dehydrated amorphous SiO2 with strained, exposed Si sites and 1.4 free OH/nm², F atom (in C4F6; bonded to C; F-C 1.31 Å; one of 2 alike) of reacted hexafluorobutadiene (inserted into a surface Si-O bond), θ = 0.69 nm⁻² | r2SCAN on r2SCAN+rVV10 geometries (remark: one small patch, and a learned potential made the glass; the surface is metastable, as it has a lower form; other products may be lower) | atoms-in-molecules (AIM) charge on F in the ground state -0.65 e | QTAIM charge of F in the presence of the core hole, including the hole's charge 0.08 e | gain in QTAIM electron population of the adsorbate due to the core hole (exaggerates the charge transfer) 0.13